First-principles data

According to PBEsol, CaSnSe2 [R-3m] has a computed lowest direct bandgap of 0.825 eV.

Measurements on SiC (3C, F-43m) find a smallest direct gap of 6.0 eV (298 K). According to DD-r2SCANH, 27R-SiC [R3m] has a computed lowest direct bandgap of 4.571 eV.